We ran DFT-PBEsol on SnGeSi<sub>2</sub>C<sub>2</sub> (space group Pmm2) ((2,2) superlattice) and found that its volume is 15 Å³/atom.